- intermetallic HfAg3 in P4/nmm: LDA calculated band gap 0.00 eV